Simulation summary

Crystal  Symmetry  Case  Functional  Remark  E$_{ads}$^RPA(CO) [eV]
Ag4In  I4/m  (121) surface  RPA, on RPBE's structures  relaxed again to a volume 8% larger than its try's  0.06